Compound  Symmetry  System  Theory  Result
O4SiTi  C2  +1% biaxial strain in the (001) plane  PBEsol  cell length a 5.649 angstrom; unit cell dimension b 9.783 angstrom; lattice parameter c 8.982 angstrom; calculated density 1.873 g/cm^3; average nearest-neighbor distance 1.668 angstrom; shortest O–neighbor distance in the first coordination shell 1.613 angstrom
HfSe4Zr  -  two-dimensional crystal, +1% uniaxial strain along a shortest lattice vector  PET-MAD-S 1.6 (machine-learned potential)  strain energy per atom 0.774 meV/atom; σ2D (uniaxial, tensile positive) 0.612 N/m